According to r2SCAN, a neutral Si vacancy (site 2 of 2) in SiCO4 (P2) (36-atom cell) has a net spin moment of the cell of 4 μB and a largest spin moment on one atom of 0.632 μB.
At the PBE level, the Ta_Zr defect in ordered PbZr0.5Ti0.5O3 (Pmm2) (site fraction 1/4) (remark: doubtful) shows a net spin moment of the cell of 0.111 μB and a largest spin moment on one atom of 0.018 μB.
At the PBE level, the P_Te defect in wurtzite MgTe (site fraction 1/18) (remark: doubtful) shows a net spin moment of the cell of 0.001 μB and a largest spin moment on one atom of 0.000 μB.
At the PBEsol level, the F_O defect (next to 2 Hf and 1 Ti) in ordered Hf0.5Ti0.5O2 (P2_12_12) (6.25% F-doped) shows a net spin moment of the cell of 1 μB and a largest spin moment on one atom of 0.224 μB.